Relaxed structures from a DFT study of Ru on Sb's site in BiSbTe3 (P2/m)

They can include metastable forms and reference structures, such as a clean host or a free molecule. Learned potentials proposed many of the starting structures, and made any amorphous part.

A periodic cell (Bi10RuSb9Te30, charge -1), relaxed in r2SCAN+rVV10 with forces of up to 0.17 eV/Å left:
50
Lattice="-7.5259 8.6777 0.0044 5.0161 4.3389 10.3884 2.5098 8.6777 -10.3928" pbc="T T T"
Sb 1.292 10.876 -8.465
Bi -2.547 13.036 -8.422
Te 0.073 8.689 -6.696
Te 0.118 13.025 -6.742
Te 3.71 10.853 -6.624
Te -3.87 15.218 -6.629
Te -1.183 6.526 -3.78
Te -1.223 15.155 -3.785
Te -5.067 13.045 -3.715
Te 2.279 8.94 -3.411
Te -0.898 10.848 -3.447
Te 2.278 12.731 -3.413
Bi 5.014 12.984 -2.058
Bi -2.522 17.34 -2.051
Sb 1.258 6.547 -1.996
Bi -2.487 8.679 -2.044
Sb -6.272 10.85 -2.049
Bi -2.466 13.008 -2.015
Sb 1.243 15.118 -2.015
Ru 1.244 10.843 -1.79
Te 0.128 8.893 -0.187
Te 3.53 10.842 -0.175
Te 0.128 12.785 -0.177
Te -0.013 4.305 -0.007
Te -3.77 6.495 -0.006
Te 3.755 6.521 0.024
Te -3.779 10.835 -0.01
Te 3.762 15.195 -0.014
Te 0 17.375 0.012
Sb -1.204 10.852 1.932
Bi 2.494 4.351 2.022
Sb -1.25 6.488 2.005
Bi -5.031 8.71 2.02
Bi 2.498 8.682 1.993
Sb 6.313 10.885 1.986
Bi 2.529 13.014 1.994
Sb -1.216 15.212 2.035
Te -2.414 8.629 3.666
Te 5.133 8.644 3.665
Te 1.206 10.858 3.733
Te -2.41 13.014 3.666
Te 1.234 15.186 3.747
Te 1.186 6.487 3.758
Te 3.778 6.5 6.578
Te -3.732 10.825 6.606
Te -0.085 8.651 6.67
Te -0.078 13.039 6.66
Bi 2.533 8.674 8.32
Sb -1.263 10.815 8.371
Te -2.495 13.003 10.381

A periodic cell (Bi10RuSb9Te30, charge +1), relaxed in r2SCAN+rVV10 with forces of up to 0.18 eV/Å left:
50
Lattice="-7.5259 8.6777 0.0044 5.0161 4.3389 10.3884 2.5098 8.6777 -10.3928" pbc="T T T"
Te -5.005 17.34 -10.388
Sb 1.288 10.886 -8.395
Bi -2.546 13.015 -8.419
Te 0.112 13.023 -6.685
Te 0.068 8.71 -6.609
Te 3.694 10.845 -6.577
Te -3.852 15.205 -6.578
Te -1.204 6.508 -3.821
Te -1.185 15.192 -3.788
Te -5.096 13.048 -3.725
Te -0.947 10.863 -3.501
Te 2.277 8.94 -3.441
Te 2.313 12.762 -3.435
Bi -2.502 8.666 -2.072
Bi -2.488 13.034 -2.06
Bi 5.051 12.978 -2.064
Sb 1.201 6.524 -2.016
Sb -6.282 10.832 -2.025
Sb 1.248 15.144 -2.01
Bi -2.502 17.367 -2.047
Ru 1.235 10.848 -1.892
Te 3.485 10.848 -0.262
Te 0.124 8.89 -0.243
Te 0.132 12.797 -0.209
Te -0.013 4.301 -0.004
Te -3.767 6.507 -0.002
Te 3.72 6.497 0.002
Te -3.776 10.827 -0.012
Te 3.762 15.199 0.002
Te -0.004 17.359 0.022
Bi 2.495 8.702 1.95
Sb -1.219 10.852 1.914
Bi 2.492 4.351 2.034
Bi -5.045 8.715 2.03
Bi 2.513 12.99 2.005
Sb -1.253 15.21 1.996
Sb -1.255 6.485 2.068
Sb 6.327 10.908 2.139
Te 5.108 8.615 3.684
Te -2.414 8.664 3.668
Te 1.187 10.839 3.731
Te -2.41 12.98 3.653
Te 1.184 15.153 3.709
Te 1.218 6.521 3.752
Te 3.796 6.5 6.574
Te -3.715 10.837 6.601
Te -0.088 8.655 6.675
Te -0.083 13.031 6.654
Bi 2.525 8.657 8.326
Sb -1.248 10.828 8.378

A periodic cell (Bi10RuSb9Te30, charge +1, atomic moments summing to 1.6 μB), relaxed in r2SCAN+rVV10 with forces of up to 0.18 eV/Å left:
50
Lattice="-7.5259 8.6777 0.0044 5.0161 4.3389 10.3884 2.5098 8.6777 -10.3928" pbc="T T T"
Sb 1.294 10.874 -8.402
Bi -2.528 13.022 -8.424
Te 0.071 8.705 -6.662
Te 0.12 13.038 -6.703
Te 3.719 10.855 -6.604
Te -3.851 15.215 -6.61
Te -1.19 6.508 -3.796
Te -1.205 15.196 -3.774
Te -5.101 13.032 -3.711
Te 2.277 8.942 -3.452
Te -0.923 10.86 -3.493
Te 2.299 12.75 -3.439
Bi -2.501 8.668 -2.075
Bi 5.043 12.977 -2.057
Sb 1.224 6.529 -2.004
Sb -6.287 10.825 -2.037
Bi -2.488 13.03 -2.046
Sb 1.248 15.143 -1.995
Bi -2.516 17.358 -2.044
Ru 1.234 10.844 -1.82
Te 0.128 8.879 -0.217
Te 3.504 10.845 -0.202
Te 0.135 12.806 -0.199
Te 0 4.327 -0.031
Te -3.757 6.507 -0.012
Te 3.751 6.505 0.002
Te -3.77 10.829 -0.028
Te 3.77 15.196 -0.003
Te 0.008 17.356 -0.009
Te 0.01 21.674 0.002
Sb -1.214 10.851 1.945
Bi 2.496 4.348 2.012
Sb -1.233 6.479 2.038
Bi -5.029 8.715 2.011
Bi 2.506 8.683 1.981
Bi 2.508 13.008 2.007
Sb -1.235 15.219 2.036
Sb 6.33 10.902 2.074
Te 5.11 8.623 3.685
Te -2.398 8.668 3.66
Te 1.204 10.832 3.732
Te -2.405 12.976 3.66
Te 1.218 15.178 3.737
Te 1.213 6.497 3.758
Te 3.78 6.479 6.576
Te -3.722 10.831 6.613
Te -0.086 8.652 6.686
Te -0.077 13.032 6.652
Bi 2.523 8.657 8.325
Sb -1.254 10.828 8.381

A periodic cell (Bi10RuSb9Te30, charge +3), relaxed in r2SCAN+rVV10 with forces of up to 0.14 eV/Å left:
50
Lattice="-7.5259 8.6777 0.0044 5.0161 4.3389 10.3884 2.5098 8.6777 -10.3928" pbc="T T T"
Te -5.007 17.324 -10.369
Bi -2.509 13.031 -8.408
Sb 1.294 10.901 -8.318
Te 0.134 13.07 -6.673
Te 0.066 8.731 -6.578
Te -3.829 15.219 -6.554
Te 3.715 10.863 -6.542
Te -1.185 6.512 -3.8
Te -1.185 15.239 -3.757
Te -5.116 13.024 -3.703
Te -0.953 10.895 -3.51
Te 2.275 8.943 -3.439
Te 2.332 12.804 -3.416
Bi -2.482 8.7 -2.081
Bi -2.5 13.039 -2.06
Bi 5.07 12.992 -2.053
Sb 1.201 6.501 -1.99
Sb -6.288 10.799 -2.033
Bi -2.512 17.392 -2.047
Ru 1.253 10.894 -1.888
Sb 1.236 15.188 -1.949
Te 0.154 8.917 -0.255
Te 3.471 10.885 -0.249
Te 0.158 12.814 -0.232
Te 0 4.343 -0.022
Te -3.755 6.527 0
Te 3.752 6.505 0.003
Te -3.763 10.843 -0.032
Te 3.766 15.205 0.022
Te 0.027 17.347 -0.029
Bi 2.503 4.376 2.029
Sb -1.217 6.494 2.046
Bi -5.042 8.723 2.024
Bi 2.525 8.709 1.959
Sb -1.205 10.847 1.95
Bi 2.505 13.006 2.039
Sb -1.227 15.219 2.071
Sb 6.334 10.941 2.209
Te -2.384 8.703 3.65
Te 5.105 8.614 3.729
Te 1.189 10.814 3.746
Te -2.393 12.97 3.665
Te 1.235 6.538 3.753
Te 1.209 15.182 3.758
Te 3.789 6.491 6.565
Te -3.709 10.857 6.614
Te -0.099 8.643 6.715
Te -0.067 13.036 6.66
Bi 2.527 8.663 8.326
Sb -1.242 10.853 8.402

A periodic cell (Bi10RuSb9Te30, atomic moments summing to 0.8 μB), relaxed in r2SCAN+rVV10 with forces of up to 0.16 eV/Å left:
50
Lattice="-7.5259 8.6777 0.0044 5.0161 4.3389 10.3884 2.5098 8.6777 -10.3928" pbc="T T T"
Sb 1.29 10.874 -8.443
Bi -2.546 13.022 -8.43
Te 0.066 8.696 -6.678
Te 0.111 13.022 -6.723
Te 3.701 10.847 -6.612
Te -3.871 15.212 -6.627
Te -1.196 6.517 -3.802
Te -1.208 15.17 -3.789
Te -5.09 13.051 -3.721
Te -0.925 10.856 -3.484
Te 2.276 8.935 -3.436
Te 2.303 12.751 -3.427
Bi -2.499 8.671 -2.064
Bi 5.039 12.979 -2.064
Bi -2.516 17.35 -2.053
Sb 1.225 6.536 -2.004
Sb -6.281 10.843 -2.045
Bi -2.485 13.019 -2.041
Sb 1.24 15.131 -2.016
Ru 1.24 10.848 -1.841
Te 0.124 8.89 -0.212
Te 3.518 10.845 -0.219
Te 0.124 12.793 -0.198
Te -0.012 4.306 -0.017
Te -3.768 6.501 -0.014
Te 3.739 6.504 0.009
Te -3.78 10.833 -0.018
Te 3.762 15.194 -0.015
Te -0.003 17.36 0.004
Sb -1.213 10.85 1.921
Bi 2.491 4.346 2.02
Sb -1.254 6.48 2.03
Bi -5.035 8.712 2.014
Bi 2.497 8.686 1.969
Sb 6.313 10.898 2.034
Bi 2.519 13.004 1.985
Sb -1.234 15.209 2.018
Te 1.2 6.5 3.749
Te -2.414 8.646 3.659
Te 5.12 8.626 3.663
Te 1.202 10.85 3.722
Te -2.413 12.993 3.653
Te 1.217 15.171 3.722
Te 3.783 6.496 6.577
Te -3.723 10.827 6.603
Te -0.091 8.65 6.669
Te -0.078 13.034 6.654
Bi 2.525 8.664 8.32
Sb -1.257 10.815 8.37
Te -2.5 12.998 10.38

A periodic cell (Bi10RuSb9Te30, charge +2, atomic moments summing to 0.9 μB), relaxed in r2SCAN+rVV10 with forces of up to 0.16 eV/Å left:
50
Lattice="-7.5259 8.6777 0.0044 5.0161 4.3389 10.3884 2.5098 8.6777 -10.3928" pbc="T T T"
Sb 1.286 10.877 -8.368
Bi -2.531 13.015 -8.419
Te 0.115 13.029 -6.676
Te 0.064 8.716 -6.609
Te 3.704 10.847 -6.575
Te -3.844 15.206 -6.572
Te -1.198 6.505 -3.814
Te -1.192 15.207 -3.777
Te -5.11 13.027 -3.724
Te 2.269 8.94 -3.467
Te -0.946 10.865 -3.514
Te 2.31 12.767 -3.447
Bi -2.506 8.668 -2.086
Bi -2.497 13.036 -2.067
Bi 5.049 12.977 -2.062
Bi -2.51 17.37 -2.052
Sb 1.201 6.511 -2.014
Sb -6.291 10.814 -2.032
Sb 1.246 15.157 -1.99
Ru 1.233 10.85 -1.879
Te 0.127 8.888 -0.254
Te 3.478 10.853 -0.249
Te 0.133 12.81 -0.218
Te -0.008 4.326 -0.025
Te -3.762 6.512 -0.01
Te 3.732 6.495 -0.008
Te -3.776 10.829 -0.028
Te 3.765 15.199 0.005
Te 0.006 17.35 -0.005
Te 0.005 21.675 0.006
Sb -1.227 10.853 1.938
Bi 2.49 4.352 2.024
Bi -5.044 8.715 2.019
Bi 2.503 8.698 1.955
Bi 2.499 12.993 2.014
Sb -1.247 15.209 2.016
Sb -1.246 6.479 2.068
Sb 6.336 10.914 2.154
Te 5.103 8.609 3.694
Te -2.404 8.679 3.665
Te 1.187 10.822 3.731
Te -2.407 12.972 3.66
Te 1.189 15.16 3.725
Te 1.222 6.517 3.753
Te 3.784 6.485 6.571
Te -3.72 10.841 6.6
Te -0.084 13.03 6.645
Te -0.089 8.657 6.682
Bi 2.518 8.654 8.323
Sb -1.248 10.833 8.374

A periodic cell (Bi10RuSb9Te30, charge +2, atomic moments summing to 2.3 μB), relaxed in r2SCAN+rVV10 with forces of up to 0.18 eV/Å left:
50
Lattice="-7.5259 8.6777 0.0044 5.0161 4.3389 10.3884 2.5098 8.6777 -10.3928" pbc="T T T"
Sb 1.286 10.871 -8.412
Bi -2.517 13.013 -8.416
Te 0.069 8.717 -6.663
Te 0.115 13.038 -6.703
Te 3.702 10.86 -6.617
Te -3.856 15.205 -6.604
Te -1.19 6.52 -3.8
Te -1.205 15.178 -3.761
Te -5.097 13.027 -3.696
Te 2.269 8.94 -3.47
Te -0.918 10.861 -3.489
Te 2.305 12.758 -3.459
Bi -2.516 8.662 -2.051
Bi 5.044 12.982 -2.072
Bi -2.511 17.362 -2.062
Sb 1.209 6.523 -2.014
Sb -6.295 10.816 -2.032
Bi -2.511 13.034 -2.016
Sb 1.256 15.138 -1.995
Ru 1.233 10.844 -1.819
Te 0.128 8.884 -0.215
Te 3.498 10.847 -0.235
Te 0.128 12.804 -0.19
Te -0.006 4.337 -0.035
Te -3.767 6.509 -0.023
Te 3.746 6.513 -0.011
Te -3.777 10.83 -0.024
Te 3.761 15.191 -0.014
Te -0.002 17.371 -0.022
Te -0.001 21.671 -0.001
Bi 2.486 4.351 2.002
Sb -1.256 6.475 2.036
Bi -5.039 8.713 2.016
Bi 2.483 8.697 2.005
Sb -1.235 10.845 1.954
Bi 2.495 13.003 2.025
Sb -1.255 15.229 2.022
Sb 6.33 10.9 2.087
Te 1.208 6.503 3.748
Te 5.106 8.625 3.692
Te -2.405 8.673 3.666
Te 1.187 10.834 3.75
Te -2.411 12.984 3.651
Te 1.212 15.173 3.73
Te 3.785 6.483 6.572
Te -3.712 10.835 6.607
Te -0.088 8.647 6.68
Te -0.068 13.035 6.66
Bi 2.52 8.657 8.317
Sb -1.253 10.821 8.376

A periodic cell (Bi20RuSb19Te60, charge +1, atomic moments summing to 1.6 μB), relaxed in r2SCAN+rVV10:
100
Lattice="10.0357 4.3389 -10.3972 -2.5098 13.0166 10.3928 12.5419 4.3389 10.384" pbc="T T T"
Te 10.044 4.344 -10.379
Te 7.591 4.341 -6.662
Te 11.22 6.524 -6.606
Te 13.856 6.535 -3.741
Te 9.829 4.623 -3.401
Te 6.607 6.515 -3.428
Te 9.839 8.433 -3.378
Bi 5.034 4.337 -2.011
Sb 16.294 6.521 -1.988
Bi 12.555 8.666 -2.001
Sb 8.76 10.823 -1.965
Ru 8.759 6.526 -1.789
Te 7.667 4.566 -0.195
Te 11.012 6.512 -0.182
Te 7.657 8.455 -0.179
Te 3.757 2.165 0.008
Te 3.758 6.512 0.01
Te 15.054 8.694 0.023
Te 11.294 10.865 0.027
Te 18.818 10.858 0.015
Te 7.531 13.025 0.022
Te 11.286 15.201 0.018
Bi 2.488 4.349 2.03
Bi 10.038 4.349 2.011
Sb 6.304 6.513 1.964
Bi 2.49 8.673 2.034
Bi 10.032 8.678 2.01
Bi 17.57 8.708 2.02
Sb 6.288 10.881 2.048
Sb 13.824 10.864 2.01
Sb 21.34 10.861 2.03
Bi 10.034 13.033 2.044
Sb 6.303 15.216 2.006
Sb 13.832 15.193 1.973
Bi 10.011 17.381 2.04
Sb 13.837 6.526 2.054
Bi 17.568 13.036 2.055
Te 5.104 4.359 3.664
Te 8.711 6.512 3.732
Te 16.222 6.507 3.73
Te 5.105 8.647 3.669
Te 12.605 8.675 3.696
Te 5.084 12.978 3.677
Te 12.627 13.041 3.699
Te 20.152 13.007 3.724
Te 12.634 17.41 3.67
Te 1.184 6.496 3.768
Te 8.723 10.839 3.753
Te 16.263 10.853 3.761
Te 8.703 15.205 3.773
Te 16.242 15.207 3.754
Te 11.352 6.521 6.65
Te 11.357 10.859 6.641
Te 11.334 15.212 6.631
Te 7.456 4.362 6.72
Te 3.814 6.51 6.667
Te -0.076 8.64 6.737
Te 7.452 8.688 6.719
Te 14.994 8.709 6.704
Te 3.832 10.842 6.657
Te 14.986 13.022 6.698
Te 7.46 13.064 6.709
Te 3.829 15.192 6.658
Te 18.885 15.195 6.654
Te 14.984 17.38 6.717
Bi 10.04 4.347 8.368
Sb 6.254 6.506 8.417
Sb 13.794 6.524 8.397
Bi 2.517 8.675 8.383
Bi 10.045 8.689 8.364
Sb -1.268 10.845 8.421
Sb 6.265 10.863 8.405
Sb 13.79 10.858 8.403
Bi 2.515 13.014 8.376
Bi 10.044 13.03 8.357
Bi 17.571 13.024 8.361
Sb 6.258 15.23 8.404
Sb 13.776 15.197 8.394
Bi 10.034 17.377 8.371
Bi 17.568 17.366 8.368
Te 5.026 8.7 10.413
Te 12.54 8.679 10.4
Te 8.784 10.858 10.398
Te 5.025 13.039 10.388
Te 12.538 13.02 10.402
Te 8.794 15.196 10.395
Te 16.302 15.193 10.402
Te 12.532 17.359 10.398
Te 16.305 19.535 10.394
Sb 11.3 10.85 12.408
Bi 7.529 13.027 12.414
Sb 3.775 15.182 12.411
Sb 11.303 15.186 12.385
Bi 15.025 17.334 12.373
Te 10.1 13.011 14.089
Te 6.207 15.199 14.131
Te 13.733 15.18 14.142
Te 10.095 17.354 14.078
Te 8.843 15.2 17.049
Te 12.47 17.36 17.106

A periodic cell (Bi20RuSb19Te60, charge -1), relaxed in r2SCAN+rVV10:
100
Lattice="10.0357 4.3389 -10.3972 -2.5098 13.0166 10.3928 12.5419 4.3389 10.384" pbc="T T T"
Te 7.599 4.348 -6.689
Te 11.218 6.516 -6.619
Te 13.855 6.524 -3.759
Te 9.816 4.629 -3.404
Te 6.643 6.512 -3.443
Te 9.823 8.398 -3.386
Bi 5.053 4.371 -2.029
Sb 16.288 6.513 -1.997
Bi 12.533 8.676 -2.024
Sb 8.777 10.792 -1.991
Ru 8.775 6.512 -1.791
Te 7.654 4.552 -0.187
Te 11.028 6.512 -0.193
Te 7.661 8.453 -0.194
Te 0.006 0.004 0.002
Te 3.766 2.171 0.004
Te 3.755 6.509 0.01
Te 15.065 8.685 0.003
Te 11.303 10.869 0.01
Te 7.526 13.035 0.018
Sb 6.31 6.511 1.933
Sb 13.838 15.207 1.945
Bi 2.492 4.333 2.029
Bi 10.028 4.361 1.982
Sb 13.832 6.519 2.023
Bi 2.49 8.667 2.039
Bi 10.022 8.675 1.978
Bi 17.561 8.691 2.009
Sb 21.33 10.841 2.018
Sb 6.281 10.865 2.038
Sb 13.82 10.866 1.991
Bi 10.034 13.04 2.04
Bi 17.563 13.023 2.036
Sb 6.313 15.194 1.958
Bi 10.02 17.385 2.017
Te 5.103 4.349 3.661
Te 8.714 6.516 3.722
Te 16.217 6.511 3.723
Te 5.101 8.675 3.668
Te 12.607 8.679 3.667
Te 8.718 10.848 3.74
Te 5.093 12.993 3.661
Te 12.621 13.033 3.683
Te 20.145 13.02 3.709
Te 16.241 15.201 3.744
Te 12.636 17.407 3.659
Te 1.179 6.492 3.771
Te 16.263 10.858 3.754
Te 8.709 15.223 3.757
Te 3.809 6.508 6.622
Te 11.362 6.508 6.629
Te 11.361 10.847 6.622
Te 3.835 10.855 6.631
Te 3.844 15.212 6.631
Te 11.341 15.195 6.602
Te 18.898 15.166 6.636
Te 7.456 4.34 6.702
Te -0.054 8.644 6.693
Te 7.459 8.683 6.696
Te 14.996 8.696 6.677
Te 14.996 12.993 6.676
Te 7.475 13.05 6.673
Te 14.994 17.356 6.7
Bi 10.05 8.688 8.35
Bi 10.047 13.034 8.334
Bi 17.593 12.997 8.35
Bi 10.018 17.378 8.34
Bi 10.049 4.342 8.355
Sb 6.246 6.51 8.389
Sb 13.806 6.527 8.374
Bi 2.518 8.682 8.351
Sb -1.258 10.822 8.403
Sb 13.794 10.848 8.379
Sb 6.271 10.884 8.38
Bi 2.529 13.037 8.353
Sb 13.786 15.182 8.378
Sb 6.272 15.25 8.379
Bi 17.584 17.343 8.363
Te 8.782 6.514 10.386
Te 5.03 8.694 10.392
Te 12.543 8.677 10.384
Te 1.26 10.859 10.391
Te 8.788 10.856 10.381
Te 5.016 13.016 10.398
Te 12.542 13.015 10.385
Te 8.791 15.188 10.386
Te 16.293 15.184 10.397
Te 12.544 17.354 10.386
Te 16.311 19.53 10.377
Sb 11.301 10.835 12.391
Bi 7.519 13.025 12.407
Sb 3.78 15.192 12.399
Sb 11.3 15.186 12.365
Bi 15.024 17.323 12.356
Te 10.103 13.023 14.074
Te 6.207 15.207 14.125
Te 13.729 15.195 14.14
Te 10.099 17.369 14.06
Te 8.852 15.174 17.03
Te 12.479 17.355 17.087

A periodic cell (Bi20RuSb19Te60, atomic moments summing to 0.8 μB), relaxed in r2SCAN+rVV10:
100
Lattice="10.0357 4.3389 -10.3972 -2.5098 13.0166 10.3928 12.5419 4.3389 10.384" pbc="T T T"
Te 10.037 4.34 -10.388
Te 7.603 4.342 -6.681
Te 11.213 6.521 -6.611
Te 13.857 6.529 -3.753
Te 9.817 4.624 -3.398
Te 6.629 6.514 -3.442
Te 9.82 8.412 -3.383
Bi 5.041 4.364 -2.023
Sb 16.287 6.514 -1.989
Bi 12.534 8.673 -2.007
Sb 8.763 10.811 -1.973
Ru 8.773 6.514 -1.767
Te 7.655 4.567 -0.186
Te 11.028 6.519 -0.173
Te 7.654 8.448 -0.183
Te 3.763 2.168 0.013
Te 3.753 6.507 0.014
Te 15.06 8.687 0.02
Te 11.297 10.868 0.023
Te 18.814 10.855 0
Te 7.526 13.016 0.013
Bi 2.484 4.339 2.033
Bi 10.03 4.358 2.001
Sb 6.307 6.516 1.969
Sb 13.833 6.516 2.046
Bi 2.481 8.667 2.038
Bi 10.028 8.68 2.002
Bi 17.56 8.696 2.017
Sb 6.28 10.877 2.045
Sb 13.824 10.861 2.004
Sb 21.331 10.856 2.017
Bi 10.026 13.038 2.046
Bi 17.566 13.028 2.044
Sb 6.301 15.215 1.982
Sb 13.831 15.187 1.966
Bi 10.012 17.383 2.027
Te 5.104 4.371 3.67
Te 8.715 6.52 3.743
Te 16.216 6.509 3.734
Te 5.101 8.658 3.673
Te 12.607 8.689 3.687
Te 5.089 12.993 3.673
Te 12.619 13.046 3.694
Te 20.145 13.016 3.719
Te 12.629 17.408 3.676
Te 1.174 6.496 3.777
Te 8.713 10.861 3.759
Te 16.264 10.858 3.763
Te 8.7 15.222 3.766
Te 16.242 15.204 3.754
Te 3.807 6.506 6.637
Te 11.356 6.515 6.636
Te 3.831 10.844 6.642
Te 11.355 10.858 6.63
Te 3.84 15.201 6.64
Te 11.338 15.202 6.616
Te 18.897 15.172 6.642
Te 7.452 4.343 6.709
Te -0.075 8.632 6.722
Te 7.453 8.686 6.709
Te 14.988 8.695 6.683
Te 14.99 12.998 6.682
Te 7.457 13.064 6.704
Te 14.985 17.36 6.706
Bi 10.045 13.038 8.349
Bi 10.041 4.348 8.36
Sb 6.244 6.504 8.396
Sb 13.8 6.532 8.389
Bi 2.519 8.678 8.367
Bi 10.044 8.693 8.354
Sb -1.269 10.84 8.415
Sb 6.264 10.871 8.398
Sb 13.793 10.854 8.386
Bi 2.519 13.031 8.362
Bi 17.581 13.001 8.352
Sb 6.257 15.243 8.404
Sb 13.782 15.186 8.389
Bi 10.024 17.385 8.36
Bi 17.571 17.351 8.364
Te 5.027 8.699 10.403
Te 12.539 8.678 10.395
Te 1.257 10.862 10.405
Te 8.783 10.859 10.391
Te 5.02 13.038 10.393
Te 12.538 13.019 10.395
Te 8.788 15.197 10.397
Te 16.293 15.185 10.403
Te 12.541 17.36 10.399
Te 16.305 19.526 10.387
Sb 11.295 10.843 12.404
Bi 7.52 13.027 12.416
Sb 3.772 15.177 12.426
Sb 11.302 15.187 12.384
Bi 15.025 17.326 12.37
Te 10.098 13.027 14.086
Te 6.206 15.207 14.141
Te 10.096 17.371 14.08
Te 13.731 15.19 14.151
Te 8.847 15.182 17.037
Te 12.47 17.35 17.095

A periodic cell (Bi10RuSb9Te30, charge +2, net moment 3 μB), relaxed in HSE06:
50
Lattice="-7.5259 8.6777 0.0044 5.0161 4.3389 10.3884 2.5098 8.6777 -10.3928" pbc="T T T"
Sb 1.285 10.872 -8.424
Bi -2.527 13.014 -8.448
Te 0.121 13.063 -6.771
Te 0.072 8.704 -6.7
Te 3.696 10.859 -6.668
Te -3.862 15.194 -6.656
Te -1.173 6.52 -3.753
Te -5.109 13.03 -3.674
Te -1.197 15.179 -3.727
Te 2.259 8.957 -3.409
Te -0.907 10.852 -3.434
Te 2.29 12.744 -3.396
Bi -2.513 8.675 -2.055
Bi 5.029 12.974 -2.064
Sb 1.221 6.528 -2.012
Sb -6.293 10.813 -2.036
Bi -2.5 13.017 -2.022
Sb 1.253 15.121 -1.999
Bi -2.516 17.356 -2.047
Ru 1.233 10.836 -1.768
Te 0.137 8.904 -0.225
Te 3.479 10.853 -0.23
Te 0.141 12.778 -0.199
Te -0.003 4.348 -0.035
Te -3.766 6.505 -0.024
Te 3.753 6.513 -0.008
Te -3.774 10.83 -0.018
Te 3.752 15.194 -0.01
Te 0.005 17.362 -0.019
Te -0.002 21.673 0.005
Bi 2.486 4.364 1.987
Sb -1.246 6.495 2.028
Bi -5.041 8.714 1.999
Bi 2.489 8.694 1.991
Sb -1.229 10.853 1.962
Bi 2.496 13.003 2.025
Sb -1.259 15.231 2.026
Sb 6.33 10.899 2.073
Te -2.401 8.686 3.633
Te -2.399 12.978 3.629
Te 1.211 6.519 3.705
Te 5.107 8.619 3.675
Te 1.184 10.826 3.72
Te 1.187 15.18 3.686
Te 3.799 6.49 6.61
Te -3.712 10.836 6.648
Te -0.098 8.644 6.71
Te -0.084 13.031 6.681
Bi 2.516 8.657 8.329
Sb -1.251 10.805 8.387

A periodic cell (Bi10RuSb9Te30, charge +2, net moment 1 μB), relaxed in HSE06:
50
Lattice="-7.5259 8.6777 0.0044 5.0161 4.3389 10.3884 2.5098 8.6777 -10.3928" pbc="T T T"
Te -5.016 17.342 -10.372
Sb 1.284 10.876 -8.405
Bi -2.533 13.015 -8.449
Te 0.074 8.716 -6.66
Te 0.121 13.044 -6.74
Te 3.694 10.851 -6.637
Te -3.854 15.187 -6.642
Te -1.173 6.515 -3.771
Te -5.115 13.037 -3.71
Te -1.189 15.201 -3.749
Te -0.938 10.857 -3.452
Te 2.265 8.938 -3.426
Te 2.3 12.765 -3.404
Bi -2.497 8.672 -2.076
Sb -6.275 10.816 -2.06
Bi -2.484 13.027 -2.061
Bi 5.026 12.96 -2.052
Sb 1.223 6.524 -2.007
Sb 1.246 15.13 -1.998
Bi -2.525 17.363 -2.043
Ru 1.225 10.84 -1.83
Te 0.145 8.911 -0.259
Te 3.462 10.857 -0.242
Te 0.149 12.778 -0.233
Te -0.005 4.331 -0.014
Te -3.774 6.5 -0.013
Te 3.738 6.507 0.006
Te -3.764 10.832 -0.014
Te 3.757 15.193 -0.002
Te 0.01 17.361 0.01
Bi 2.492 4.357 2.007
Bi -5.049 8.716 2.011
Bi 2.501 8.699 1.959
Sb -1.227 10.858 1.97
Bi 2.499 12.995 2.019
Sb -1.259 15.223 2.046
Sb -1.245 6.486 2.058
Sb 6.336 10.911 2.106
Te -2.409 8.679 3.647
Te 1.217 6.527 3.707
Te 5.106 8.615 3.69
Te 1.189 10.823 3.717
Te -2.4 12.977 3.65
Te 1.169 15.166 3.686
Te 3.796 6.487 6.612
Te -3.729 10.836 6.629
Te -0.095 8.657 6.709
Te -0.081 13.029 6.664
Bi 2.52 8.656 8.33
Sb -1.257 10.806 8.376

A periodic cell (Bi10RuSb9Te30, charge +1, net moment 2 μB), relaxed in HSE06:
50
Lattice="-7.5259 8.6777 0.0044 5.0161 4.3389 10.3884 2.5098 8.6777 -10.3928" pbc="T T T"
Te -5.011 17.34 -10.381
Bi -2.534 13.021 -8.456
Sb 1.295 10.881 -8.417
Te 0.122 13.053 -6.761
Te 0.076 8.702 -6.704
Te 3.714 10.854 -6.66
Te -3.852 15.198 -6.664
Te -1.173 6.507 -3.754
Te -5.102 13.029 -3.69
Te -1.196 15.189 -3.73
Te 2.269 8.943 -3.403
Te -0.911 10.85 -3.431
Te 2.289 12.745 -3.383
Bi -2.495 8.668 -2.068
Sb 1.236 6.531 -1.996
Sb -6.274 10.828 -2.038
Bi -2.479 13.017 -2.043
Bi 5.026 12.971 -2.045
Sb 1.247 15.131 -1.989
Bi -2.53 17.354 -2.03
Ru 1.235 10.838 -1.787
Te 0.141 8.9 -0.23
Te 3.478 10.846 -0.207
Te 0.147 12.779 -0.207
Te 0.002 4.329 -0.024
Te -3.762 6.506 -0.015
Te 3.752 6.503 0.001
Te -3.769 10.829 -0.022
Te 3.764 15.197 0
Te 0.012 17.355 -0.003
Bi 2.5 4.355 1.998
Sb -1.233 6.491 2.039
Bi -5.027 8.715 1.993
Bi 2.508 8.688 1.963
Sb -1.216 10.856 1.956
Bi 2.503 13.008 2.004
Sb -1.243 15.223 2.031
Sb 6.336 10.91 2.061
Te -2.397 8.672 3.634
Te -2.393 12.981 3.635
Te 1.218 6.513 3.708
Te 5.12 8.62 3.662
Te 1.198 10.83 3.7
Te 1.19 15.184 3.686
Te 3.789 6.482 6.625
Te -0.092 8.657 6.716
Te -3.726 10.832 6.658
Te -0.086 13.029 6.678
Bi 2.521 8.658 8.337
Sb -1.251 10.816 8.39
